DFT results

Formula, System, Functional, Remark, Energy of the heaped or upright form less the flat-lying form [eV]
a 3-atom Mo cluster on α-cristobalite SiO2(101) with 4.9 single silanols per nm², unreacted with the surface, rev-vdW-DF2, the same calculation in r2SCAN+rVV10 missed its lab check; rests on an intact structure that is metastable against reacting with the surface; the flat form isn't level, 0.21
clean α-MoO3(010) surface with an adsorbed Ir_4 cluster, non-reacted adsorption configuration, rev-vdW-DF2, the same calculation in r2SCAN+rVV10 missed its lab check; an atom lies within the surface; rests on an intact structure that is metastable against reacting with the surface, 0.38
Nb4 cluster on W(110), non-reacted adsorption configuration, r²SCAN+rVV10, this method missed its lab check, 2.69
"a 6-atom Sb cluster on Si(111), with one CH3 on each top Si atom", unreacted with the surface, r²SCAN+rVV10, this method missed its lab check, -1.95
Mo3 cluster on Cu(100), non-reacted adsorption configuration, RPBE, the same calculation in r2SCAN+rVV10 missed its lab check, 1.21
4-atom Ru cluster on TiN(111) terminated by a complete NH layer at the positions of the next N layer, non-reacted adsorption configuration, r²SCAN+rVV10, this method missed its lab check; rests on an intact structure that is metastable against reacting with the surface; an idealized termination; the flat form isn't level, -2.19
a 5-atom Rh cluster on β-Si3N4(10-10) with 4.5 NH2 and 4.5 NH per nm², unreacted with the surface, rev-vdW-DF2, the same calculation in r2SCAN+rVV10 missed its lab check; may include a change of the surface itself; an atom lies within the surface; the flat form isn't level, -2.25
Al4 cluster on Ru(0001), non-reacted adsorption configuration, GGA-PBEsol, "the same calculation in r2SCAN+rVV10 missed its lab check; a larger cell may hold a lower, longer shape", 1.63